Calculated properties

Calculations on HCl(a) → Cl(a) + H(a) on the Mo(110) surface predosed with oxygen to a coverage of 10.7 atoms/nm² (slab cell with a surface area of 1.12 nm²) with rev-vdW-DF2 (remark: the layer has a lower arrangement that the search missed; the saddle is mainly another motion than the bond's breaking) yield a breaking Cl-H bond distance at the TS of 1.35 angstrom, a ν_imag of the transition state (magnitude, slab frozen) of 350 1/cm, a net Bader charge of the adsorbate at the transition state of -0.02 e and a zero-point energy contribution to the forward activation barrier of -0.05 eV. Calculations on an F atom (bonded to Ta; F-Ta 1.84 Å) of intact adsorbed TaF5 on SiO₂(101) (α-cristobalite, single SiOH: 4.9 nm⁻²) (adsorption density 0.61 nm⁻²) with HSE06 ΔSCF on r2SCAN+rVV10 geometries (remark: its lab check passed, but had no case like this) yield an E_B(F 1s) (adsorbate-free surface E_vac = 0, calibrated to one experimental line) of 692.32 eV. Calculations on the gas-phase dissociative electron attachment e⁻ + WCl6 → WCl5 + Cl⁻ with r2SCAN-D4//ωB97X-D3(BJ) (remark: not checked against measurements) yield an E_th (thermochemical, 0 K) of -1.11 eV. Calculations on LuPtGa (Pnma) (r2SCAN structure, axes b < a < c) with LAK yield a ballistic conductance per unit area across the (001) plane of 0.383 ×10¹⁵ S/m², a ballistic conductance per unit area across the (100) plane of 0.587 ×10¹⁵ S/m², a ballistic conductance per unit area across the (010) plane of 0.523 ×10¹⁵ S/m², a ballistic conductance per unit area across the (110) plane of 0.570 ×10¹⁵ S/m², a ballistic conductance per unit area across the (101) plane of 0.540 ×10¹⁵ S/m² and a ballistic conductance per unit area across the (011) plane of 0.497 ×10¹⁵ S/m². Calculations on the reaction MoO2Cl2 → MoO2Cl* + Cl* at a full inhibitor layer of 3-hexyne (bound by hexyne → C6H9* + ½ H2; 2.7 per nm²), less one molecule per cell, on bare copper(111) (in-plane cell area 1.48 nm²) with optB88-vdW//r2SCAN+rVV10 (remark: not checked against measurements; from a constrained structure, not a true saddle; the inhibitors move aside, over an unknown barrier) yield an apparent barrier (transition state vs. separated reactants) of -1.48 eV and a change in transition-state energy on inhibition, inhibited minus uninhibited, most favourable site on each surface of -0.68 eV. With ωB97X-D3(BJ), we obtain for gaseous ZnEt2(NH3) (name: amminediethylzinc) a ZPE of 4.527 eV. With RPBE//r2SCAN+rVV10, we obtain for the etch step (*Si)3SiF + Cl(g) → (*Si)2SiClF + *Si• (Cl• breaking the Si-Si back bond) on mono-F-terminated Si(111), one F per top-layer Si (1.15 nm² slab cell) (remark: not checked against measurements; without the halogen atom's spin-orbit coupling) a reaction energy with the separated reactants as the zero of energy of -1.00 eV and a ΔE (separated reactants → product, best site) of -1.06 eV. With PBE0-D3(BJ), we obtain for the gas-phase reaction GaCp3 → GaCp2 + Cp a shortest Ga-C distance to the leaving ligand in the reactant of 2.022 angstrom, a largest Ga-C separation between the centre and the leaving ligand in the reactant of 3.284 angstrom, a total bond order to the leaving ligand (Wiberg-Mayer analysis) of 0.95, an inverse compliance constant of the breaking bond of 164 N/m, a net charge on the dissociating ligand in the undissociated reactant from Bader analysis of -0.43 e and a bond snapping energy (electronic, unrelaxed fragments) of 301 kJ mol⁻¹. With PBEsol on r2SCAN geometries, we obtain for interstitial In in amorphous Si₂N₂O (average of the lowest-energy sites of the cells) (remark: not checked against measurements; a learned potential made the glass; the guest binds to a flaw of the glass in some cells; this method may prefer other sites; inside a band) a charge-state transition level (2+/3+) referenced to the VBM of -0.53 eV and a charge-state transition level (+/2+) referenced to the VBM of -0.19 eV. With r2SCAN + Boltzmann transport with a constant mean free path, we obtain for orthorhombic RhTaSi (Pnma) (at the r2SCAN equilibrium geometry, lattice constants ordered b < a < c) (remark: not checked against measurements) a three-axis-averaged transverse orbital Δρ/ρ(0) at Bℓ = 100 T nm (ℓ the mean free path) of 2.7 %, a three-axis-averaged transverse orbital Δρ/ρ(0) at Bℓ = 1000 T nm (ℓ the mean free path) of 99 %, a longitudinal orbital MR ratio [ρ(B) − ρ(0)]/ρ(0) at Bℓ = 100 T nm, three-axis mean of 1.3 % and a longitudinal orbital MR ratio [ρ(B) − ρ(0)]/ρ(0) at Bℓ = 1000 T nm, three-axis mean of 28 %. Calculations on a C atom (bonded to 3 H and N; one of 2 alike) of intact adsorbed HNMe2 on clean (101̄0) surface of AlN (adsorption density 1.08 nm⁻²) with PBEsol ΔSCF on r2SCAN+rVV10 geometries (remark: not checked against measurements) yield a core-level C 1s binding-energy shift (relative to C bonded to 3 H and N in gaseous HNMe2) of -0.02 eV. With r2SCAN+rVV10, we obtain for a free-standing (10-10) film of 12 cation layers cut from α (corundum, R-3c) Al2O3 (indexed on a 4.8 × 4.8 × 13.0 Å cell, with 9 H2O taken up on each face per 62 Å² cell) (remark: not checked against measurements) a ⟨d_bond⟩ in cation layer 1 from the surface (both faces averaged) of 1.893 angstrom, a ⟨d_bond⟩ in cation layer 2 from the surface (both faces averaged) of 1.890 angstrom, a ⟨d_bond⟩ in cation layer 3 from the surface (both faces averaged) of 1.901 angstrom, a ⟨d_bond⟩ in cation layer 4 from the surface (both faces averaged) of 1.898 angstrom, a ⟨d_bond⟩ in cation layer 5 from the surface (both faces averaged) of 1.899 angstrom and a ⟨d_bond⟩ in cation layer 6 from the surface (both faces averaged) of 1.898 angstrom. Calculations on an N atom (bonded to 2 Si at 1.74 to 1.75 Å and 1 Ga at 1.92 Å; 3.0 Å from the defect's centre; 1.1 Å into the amorphous Si3N4 from the interface at the Ga face (0001) of GaN) at an N vacancy (charge 0; spin moment 1 μB; 1.4 Å into the GaN from the interface at the Ga face (0001) of GaN) in a stack of Si₃N₄ on polar-face GaN with HSE06 ΔSCF (remark: atoms' shifts narrowly missed their lab check; one small model of the interface; the mean of any spin-split line; includes this model's interface dipole) yield a N 1s CLS vs. the mean BE in the defect-free GaN interior of -0.25 eV. Calculations on the surface reaction Ru(TMM)(CO)₂(ads) → Ru(CO)₂(ads) + TMM(ads) on Ru(0001) (tmm: trimethylenemethane) with harmonic transition-state theory on r2SCAN+rVV10//rev-vdW-DF2 (remark: the same calculation in rev-vdW-DF2 missed its lab check on barriers; the saddle has no imaginary mode on a rigid slab) yield a 200 °C forward rate constant, log10(k/s⁻¹) of 7.9, a 300 °C forward rate constant, log10(k/s⁻¹) of 8.7, a 400 °C forward rate constant, log10(k/s⁻¹) of 9.3 and a log10 of the reverse reaction rate per site in s⁻¹ at unit coverages and 300 °C of 4.5. With r2SCAN+rVV10, we obtain for NbCl₅ on an initially clean TiO₂(101) surface, anatase polymorph (molecular adsorption, coverage 0.86 nm⁻²) (remark: at best metastable, as a reacted form is lower in r2SCAN+rVV10) a shortest adsorbate–surface Cl–Ti distance of 2.51 angstrom, a shortest adsorbate–surface Nb–O distance of 1.88 angstrom and a maximum adsorption-induced Nb–Cl bond length change of 0.275 angstrom. With PBE0-D3(BJ)//ωB97X-D3(BJ), we obtain for the gas-phase dissociative ionization e⁻ + ZrF4(OMe2) → ZrF4 + Me2O⁺ + 2 e⁻ (remark: not checked against measurements) an E_th (thermochemical, 0 K) of 10.37 eV. Calculations on an O atom (bonded to 4 Zn; 3.38 Å from the defect) at interstitial H (charge -1; as a hydroxyl; nearest metals Zn at 2.4 Å, Zn at 2.4 Å, Zn at 2.6 Å, Zn at 2.6 Å and Zn at 2.7 Å) in amorphous gallium zinc oxide with an atomic Ga:Zn ratio of 1:5 with r2SCAN meta-GGA (remark: not checked against measurements; a learned potential made the glass; metals trap two of the electrons, and in HSE06 such forms are almost never as stable as charge +1; includes a lasting rearrangement of the glass; without the cell's charged background, about 0.2 eV higher per unit of positive charge; with the core hole its sign may differ) yield an initial-state oxygen 1s core-electron binding energy minus its mean value in the film without defects of 0.62 eV and an initial-state ΔBE(O 1s) vs. the same atom without the defect of 0.06 eV. Calculations on a Ga atom (bonded to 4 O at 1.82 to 1.87 Å) (the lower in coupling of 2 such) in amorphous InGaZnO4 of low density (5.24 g/cm³) (defect-free, quenched sample 8) with r2SCAN meta-GGA (remark: such values missed their lab check; a learned potential made the glass) yield a ⁷¹Ga quadrupole coupling constant (C_Q) of -13.7 MHz and an asymmetry parameter η of the electric field gradient tensor of 0.79. With LAK + Landauer transport, we obtain for Si at the Σ5(001) twist GB in fcc Rh (substitutional solute on the Rh site, 1.38 atoms nm⁻²) (remark: the same calculation in r2SCAN missed its lab check on pure metals' clean boundaries; may not be converged) a segregation-induced change in GB specific resistance of 0.026 fΩ m², a Sharvin-corrected specific resistance of 0.401 fΩ m², a mean electron reflectance of 49.0 % and a Landauer–Büttiker conductance per unit area of 1.223 ×10¹⁵ S/m². With r2SCAN meta-GGA, we obtain for an O atom (of a hydroxyl; neighbours In at 2.24 Å (which has 5 O), In at 2.33 Å (6 O), In at 2.37 Å (6 O), Zn at 2.49 Å (5 O); H at 0.972 Å; 0.97 Å from the defect) at interstitial H (charge +1; as a hydroxyl; nearest metals Zn at 2.5 Å, In at 2.7 Å, Zn at 2.7 Å, In at 2.8 Å and Zn at 2.8 Å) in In-Ga-Zn oxide (amorphous, 3:1:1 metal atomic ratio) (remark: such values missed their lab check; a learned potential made the glass) a nuclear quadrupole coupling constant C_Q of ¹⁷O of -6.94 MHz and an asymmetry parameter η of the electric field gradient tensor of 0.21. Calculations on the intermediate in the aqueous cleavage of the Si-N bond of Si(OH)3-NHSi(OH)3 (a cluster model of silicon nitride) by HF (3 further explicit waters, etchant at 1 mol/L, associative path; at this point: adduct) with B3LYP-D4/C-PCM yield a Si–N distance to the leaving group of 1.978 angstrom, a new-bond length d(Si–F) of 1.702 angstrom and an entering group–reaction centre–leaving group bond angle of 180 deg. With r2SCAN-D4//ωB97X-D3(BJ), we obtain for gaseous Rh(OH)3 (name: trihydroxorhodium) a ΔE_elec(triplet − singlet) of 0.41 eV. Calculations on an N atom (bonded to 1 Si at 1.88 Å, 1 Al at 1.89 Å and 2 Ga at 1.98 to 2.04 Å; 5.2 Å from the defect's centre; 0.7 Å into the Al0.25Ga0.75N from the interface at the N face (000-1) of Al0.25Ga0.75N) at an N vacancy (charge -1; 1.8 Å into the amorphous Si3N4 from the interface at the N face (000-1) of Al0.25Ga0.75N) in a stack of Si₃N₄ on polar-face Al₀.₂₅Ga₀.₇₅N with r2SCAN ΔSCF on HSE06 geometries (remark: atoms' shifts narrowly missed their lab check; one small model of the interface) yield a N 1s BE shift vs. the same atom without the defect of 1.64 eV. With HSE06 on r2SCAN geometries, we obtain for an O atom (bonded to 1 In and 2 Ga; 3.83 Å from the defect) at interstitial H (charge +1; as a hydroxyl; nearest metals In at 2.7 Å, In at 2.7 Å, Ga at 2.8 Å, In at 2.8 Å and In at 2.9 Å) in amorphous indium gallium oxide with an atomic In:Ga ratio of 1:1 (remark: such values missed their lab check; a learned potential made the glass; includes a lasting rearrangement of the glass) a nuclear quadrupole coupling constant C_Q of ¹⁷O of 5.18 MHz.